Computed values

Task: estimate the PBEsol result for cerium-doped ZrO2, antipolar orthorhombic phase (Pbca), dopant concentration 6.25% of cation sites (film constrained in plane to the (111) net of the polar phase, biaxially strained by 0%, own lowest-energy orientation, alloy modeled by one Zr30Ce2O64 SQS) (remark: not checked against measurements).
Answer: shortest lattice parameter of the pseudocubic cell 5.063 Å, pseudocubic lattice parameter bpc, with apc ≤ bpc ≤ cpc 5.095 Å and longest pseudocubic lattice parameter 5.265 Å

Task: estimate the LDA result for polar orthorhombic (Pca21) HfO2 with Si on 6.25% of the cation sites (clamped to the polar phase's (111) plane at 0% biaxial strain, in its own lowest orientation, one quasi-random Hf30Si2O64 cell) (remark: not checked against measurements).
Answer: shortest lattice parameter of the pseudocubic cell 4.937 Å, pseudocubic lattice parameter bpc, with apc ≤ bpc ≤ cpc 4.961 Å and longest pseudocubic lattice parameter 5.220 Å

Q: What does r²SCAN give for Zr-doped t-HfO2 (P42/nmc) at 50% of cation sites, with dopants filling successive neighbouring cation planes perpendicular to the polar-phase c axis (Hf16Zr16O64 cell at its equilibrium lattice parameters)?
A: The shortest lattice parameter of the pseudocubic cell is 5.075 Å, the pseudocubic lattice parameter bpc, with apc ≤ bpc ≤ cpc is 5.075 Å and the longest pseudocubic lattice parameter is 5.213 Å.

Q: What does PBEsol give for Sb:ZrO2 in the antipolar Pbca phase, 18.8 cation% Sb, with compensating V_O on 4.69% of O sites (zero stress, one Zr26Sb6O61 special quasirandom structure (SQS)) (remark: not checked against measurements; a more distorted form of the stress-free antipolar phase is lower)?
A: The shortest lattice parameter of the pseudocubic cell is 5.071 Å, the pseudocubic lattice parameter bpc, with apc ≤ bpc ≤ cpc is 5.132 Å and the longest pseudocubic lattice parameter is 5.280 Å.

Task: estimate the PBEsol result for HfO2 in the tetragonal P42/nmc structure with Y replacing 6.25% of the cations, charge-balanced by vacancies on 1.56% of the O sites (film constrained in plane to the (001) net of the polar phase, biaxially strained by -3%, own lowest-energy orientation, alloy modeled by one Hf30Y2O63 SQS) (remark: not checked against measurements).
Answer: shortest lattice parameter of the pseudocubic cell 4.882 Å, pseudocubic lattice parameter bpc, with apc ≤ bpc ≤ cpc 5.084 Å and longest pseudocubic lattice parameter 5.197 Å

Task: estimate the r²SCAN result for polar orthorhombic (Pca21) HfO2 with Al on 6.25% of the cation sites and compensating vacancies on 1.56% of the O sites (clamped to the polar phase's (001) plane at +2% biaxial strain, in its own lowest orientation, one quasi-random Hf30Al2O63 cell) (remark: not checked against measurements).
Answer: shortest lattice parameter of the pseudocubic cell 4.961 Å, pseudocubic lattice parameter bpc, with apc ≤ bpc ≤ cpc 5.111 Å and longest pseudocubic lattice parameter 5.349 Å

Q: What does PBEsol give for monoclinic P21/c Hf0.5Zr0.5O2 co-doped with Sc (12.5%) and Ta (12.5%) on the cation sublattice (zero stress, one Hf12Zr12Sc4Ta4O64 special quasirandom structure (SQS)) (remark: not checked against measurements)?
A: The shortest lattice parameter of the pseudocubic cell is 5.084 Å, the pseudocubic lattice parameter bpc, with apc ≤ bpc ≤ cpc is 5.168 Å and the longest pseudocubic lattice parameter is 5.256 Å.

Q: What does r²SCAN give for monoclinic P21/c HfO2 co-doped with La (6.25%) and Ta (6.25%) on the cation sublattice (zero stress, one Hf28La2Ta2O64 special quasirandom structure (SQS)) (remark: not checked against measurements)?
A: The shortest lattice parameter of the pseudocubic cell is 5.151 Å, the pseudocubic lattice parameter bpc, with apc ≤ bpc ≤ cpc is 5.208 Å and the longest pseudocubic lattice parameter is 5.331 Å.

Q: What does LDA give for antipolar orthorhombic (Pbca) ZrO2 with Sr on 3.12% of the cation sites and compensating vacancies on 1.56% of the O sites (clamped to the polar phase's (001) plane at +1% biaxial strain, in its own lowest orientation, one quasi-random Zr31SrO63 cell) (remark: not checked against measurements)?
A: The shortest lattice parameter of the pseudocubic cell is 4.961 Å, the pseudocubic lattice parameter bpc, with apc ≤ bpc ≤ cpc is 5.071 Å and the longest pseudocubic lattice parameter is 5.275 Å.

Q: What does PBEsol give for polar orthorhombic (Pca21) Hf0.5Zr0.5O2 with Y on 6.25% of the cation sites and compensating vacancies on 1.56% of the O sites (clamped to the polar phase's (001) plane at -3% biaxial strain, in its own lowest orientation, one quasi-random Hf15Zr15Y2O63 cell) (remark: not checked against measurements)?
A: The shortest lattice parameter of the pseudocubic cell is 4.898 Å, the pseudocubic lattice parameter bpc, with apc ≤ bpc ≤ cpc is 5.096 Å and the longest pseudocubic lattice parameter is 5.316 Å.

Q: What does r2SCAN+rVV10 give for tetragonal (P42/nmc) Hf0.25Zr0.75O2 with uncompensated O vacancies on 6.25% of the O sites (zero stress, one Zr24Hf8O60 special quasirandom structure (SQS)) (remark: not checked against measurements)?
A: The shortest lattice parameter of the pseudocubic cell is 5.060 Å, the pseudocubic lattice parameter bpc, with apc ≤ bpc ≤ cpc is 5.069 Å and the longest pseudocubic lattice parameter is 5.169 Å.

Q: What does PBEsol give for non-polar orthorhombic (Pbcn) HfO2 with Zr on 25% of the cation sites, with the dopants filling adjacent cation planes in turn, normal to the polar phase's a axis (Hf24Zr8O64 cell at its equilibrium lattice parameters)?
A: The shortest lattice parameter of the pseudocubic cell is 4.924 Å, the pseudocubic lattice parameter bpc, with apc ≤ bpc ≤ cpc is 5.200 Å and the longest pseudocubic lattice parameter is 5.709 Å.

Q: What does LDA give for antipolar orthorhombic (Pbca) Hf0.5Zr0.5O2 with W on 12.5% of the cation sites and compensating vacancies on 6.25% of the cation sites (stress-free, one quasi-random Zr14Hf12W4O64 cell) (remark: not checked against measurements)?
A: The shortest lattice parameter of the pseudocubic cell is 4.941 Å, the pseudocubic lattice parameter bpc, with apc ≤ bpc ≤ cpc is 4.994 Å and the longest pseudocubic lattice parameter is 5.186 Å.

Task: estimate the r²SCAN result for Ca:HfO2 in the antipolar Pbca phase, 3.12 cation% Ca, with compensating V_O on 1.56% of O sites (film constrained in plane to the (111) net of the polar phase, biaxially strained by +3%, own lowest-energy orientation, alloy modeled by one Hf31CaO63 SQS) (remark: not checked against measurements).
Answer: shortest lattice parameter of the pseudocubic cell 5.097 Å, pseudocubic lattice parameter bpc, with apc ≤ bpc ≤ cpc 5.134 Å and longest pseudocubic lattice parameter 5.308 Å

Q: What does r2SCAN+rVV10 give for Gd:ZrO2 in the antipolar Pbca phase, 18.8 cation% Gd, with compensating V_O on 4.69% of O sites (zero stress, one Zr26Gd6O61 special quasirandom structure (SQS)) (remark: not checked against measurements; the antipolar phase is strongly distorted; a more distorted form of the stress-free antipolar phase is lower)?
A: The shortest lattice parameter of the pseudocubic cell is 5.109 Å, the pseudocubic lattice parameter bpc, with apc ≤ bpc ≤ cpc is 5.171 Å and the longest pseudocubic lattice parameter is 5.272 Å.

Task: estimate the r2SCAN+rVV10 result for Hf0.5Zr0.5O2 in the tetragonal P42/nmc structure with Zn replacing 9.38% of the cations, charge-balanced by vacancies on 4.69% of the O sites (zero stress, one Zr15Hf14Zn3O61 special quasirandom structure (SQS)) (remark: not checked against measurements; the tetragonal cell is distorted, and is tetragonal only on average).
Answer: shortest lattice parameter of the pseudocubic cell 5.061 Å, pseudocubic lattice parameter bpc, with apc ≤ bpc ≤ cpc 5.108 Å and longest pseudocubic lattice parameter 5.123 Å

Q: What does r2SCAN+rVV10 give for Nd-doped monoclinic HfO2 (P21/c) with Nd on 6.25% of cation sites and charge-compensating vacancies on 1.56% of O sites (film constrained in plane to the (001) net of the polar phase, biaxially strained by -2%, own lowest-energy orientation, alloy modeled by one Hf30Nd2O63 SQS) (remark: not checked against measurements)?
A: The shortest lattice parameter of the pseudocubic cell is 4.940 Å, the pseudocubic lattice parameter bpc, with apc ≤ bpc ≤ cpc is 5.153 Å and the longest pseudocubic lattice parameter is 5.341 Å.

Q: What does r²SCAN give for Ge-doped tetragonal Hf0.5Zr0.5O2 (P42/nmc) with 6.25% of the cation sites substituted (film constrained in plane to the (111) net of the polar phase, biaxially strained by 0%, own lowest-energy orientation, alloy modeled by one Hf15Zr15Ge2O64 SQS) (remark: not checked against measurements; the tetragonal cell is distorted, and is tetragonal only on average)?
A: The shortest lattice parameter of the pseudocubic cell is 5.056 Å, the pseudocubic lattice parameter bpc, with apc ≤ bpc ≤ cpc is 5.083 Å and the longest pseudocubic lattice parameter is 5.260 Å.

Q: What does r²SCAN give for Hf0.5Zr0.5O2 in the tetragonal P42/nmc structure with Sc replacing 6.25% of the cations, charge-balanced by vacancies on 1.56% of the O sites (film constrained in plane to the (001) net of the polar phase, biaxially strained by 0%, own lowest-energy orientation, alloy modeled by one Hf15Zr15Sc2O63 SQS) (remark: not checked against measurements)?
A: The shortest lattice parameter of the pseudocubic cell is 5.051 Å, the pseudocubic lattice parameter bpc, with apc ≤ bpc ≤ cpc is 5.076 Å and the longest pseudocubic lattice parameter is 5.257 Å.

Q: What does PBEsol give for Gd:ZrO2 in the antipolar Pbca phase, 6.25 cation% Gd, with compensating V_O on 1.56% of O sites (film constrained in plane to the (111) net of the polar phase, biaxially strained by -3%, own lowest-energy orientation, alloy modeled by one Zr30Gd2O63 SQS) (remark: not checked against measurements)?
A: The shortest lattice parameter of the pseudocubic cell is 5.007 Å, the pseudocubic lattice parameter bpc, with apc ≤ bpc ≤ cpc is 5.065 Å and the longest pseudocubic lattice parameter is 5.205 Å.

Task: estimate the r²SCAN result for m-ZrO2 (P21/c) (lattice-matched to the polar phase's (101) plane under -3% biaxial strain, in its own preferred orientation by energy) (remark: not checked against measurements; the monoclinic phase is strongly distorted).
Answer: shortest lattice parameter of the pseudocubic cell 4.920 Å, pseudocubic lattice parameter bpc, with apc ≤ bpc ≤ cpc 5.242 Å and longest pseudocubic lattice parameter 5.499 Å

Task: estimate the LDA result for tetragonal (P42/nmc) HfO2 co-doped with Y on 12.5% and Si on 6.25% of the cation sites, with compensating vacancies on 3.12% of the O sites (zero stress, one Hf26Y4Si2O62 special quasirandom structure (SQS)) (remark: not checked against measurements).
Answer: shortest lattice parameter of the pseudocubic cell 5.038 Å, pseudocubic lattice parameter bpc, with apc ≤ bpc ≤ cpc 5.066 Å and longest pseudocubic lattice parameter 5.069 Å

Q: What does LDA give for Ti-doped tetragonal Hf0.5Zr0.5O2 (P42/nmc) with 12.5% of the cation sites substituted (film constrained in plane to the (001) net of the polar phase, biaxially strained by 0%, own lowest-energy orientation, alloy modeled by one Hf14Zr14Ti4O64 SQS) (remark: not checked against measurements; the tetragonal cell is distorted, and is tetragonal only on average)?
A: The shortest lattice parameter of the pseudocubic cell is 4.953 Å, the pseudocubic lattice parameter bpc, with apc ≤ bpc ≤ cpc is 5.016 Å and the longest pseudocubic lattice parameter is 5.171 Å.

Q: What does r2SCAN+rVV10 give for m-ZrO2 (space group P21/c) with substitutional Y at 6.25% and Ce at 3.12% of cation sites plus charge-compensating vacancies at 1.56% of O sites (zero stress, one Zr29Y2CeO63 special quasirandom structure (SQS))?
A: The shortest lattice parameter of the pseudocubic cell is 5.159 Å, the pseudocubic lattice parameter bpc, with apc ≤ bpc ≤ cpc is 5.246 Å and the longest pseudocubic lattice parameter is 5.310 Å.